compound, symmetry, method, cell volume per atom [Å^3/atom]
Zr2Mn2Si2C, C2/m, r2SCAN, 14.1